At the GGA-PBEsol level, Ta2NbGe3Si3 [C2, No. 5] (+1.5% uniaxial strain along [100]) shows a calculated VBM–CBM gap of 0.00 eV. At the LDA level, KAsF6 [R-3] shows a calculated VBM–CBM gap of 5.34 eV. At the PBE+SOC level, Pb7C [Amm2, No. 38] shows a calculated VBM–CBM gap of 0.00 eV. At the GGA-PBE level, ordered Mg7Al0.5Ga0.5 [Amm2, No. 38] shows a calculated VBM–CBM gap of 0.00 eV.